Computed values

* monoclinic HfO2 (space group No. 14), N–Y defect pair (NO–YHf): PBE0 (remark: the host may rearrange around N_O–Y_Hf(+5); N_O–Y_Hf(+5) may not be converged) E(5+/4+) - E_VBM 0.80 eV
* copper cadmium indium selenide (Cu2CdIn2Se5) (space group No. 8), (001) facet, top layer half a plane of Cu, then Se: r2SCAN+rVV10 electron work function 4.97 eV
* copper indium aluminum telluride (Cu2InAlTe4) (space group No. 82), Te vacancy (VTe): r2SCAN+rVV10 with HSE06 band edges E(0/2-) - E_VBM 1.16 eV, E_CBM - E(0/2-) 0.39 eV
* Al3O3N (space group No. 166), N vacancy (VN): r2SCAN with HSE06 band edges (remark: further charges may be stable) emission bandwidth at 300 K for electron capture by a center of charge +2 0.81 eV
* BiMnO(PO4) (space group P21/c), (010) surface, ending in O over O, from the bulk band edges: HSE06 hybrid DFT conduction band minimum below the vacuum level 3.22 eV
* NbAu (space group Cmme), (111) surface, ending in Nb over Au: r2SCAN meta-GGA outward shift δz of outer Nb atoms with respect to mid-slab -0.30 Å
* molybdenite (MoS2) (space group No. 194), C–F defect pair (CS–FS): HSE06 hybrid DFT complex binding energy for Fermi energy at the valence band edge (positive if bound) 0.13 eV, complex binding energy for Fermi energy at mid-gap (positive if bound) 0.91 eV, complex binding energy for Fermi energy at the conduction band edge (positive if bound) 0.87 eV, complex binding energy for neutral defects (positive if bound) 0.69 eV
* Ca2TeO5 (space group No. 15), (11-2) facet, top layer O, then 2 O: r2SCAN meta-GGA occupied surface-state energy relative to the VBM 0.38 eV, energy separation of unfilled surface states below the conduction-band bottom 0.12 eV, scalar surface stress ½ Tr f (positive if tensile) 2.1 N/m